Computed values

According to r2SCAN+rVV10, H/ML-MoS2 at 8.6 H per nm² (periodic surface cell, 1.40 nm² in area) (remark: a rebuilt layer, which a real surface needn't reach; from a provisional projection) has an avg. ICOHP (Mo–S back bonds, intact), before modification, surface Mo binding 2 added H of -3.46 eV and a bond-averaged ICOHP for intact back bonds from surface Mo with 2 added H to neighboring S, after modification of -3.23 eV.